DFT results

| compound | case | functional | remark | VIE [eV] | electron affinity (adiabatic) [eV] |
|---|---|---|---|---|---|
| gaseous CuF(hfac) | name: fluoro(hexafluoroacetylacetonato)copper | B2GP-PLYP-D3(BJ)//ωB97X-D3(BJ) | not checked against measurements | 10.74 | 3.70 |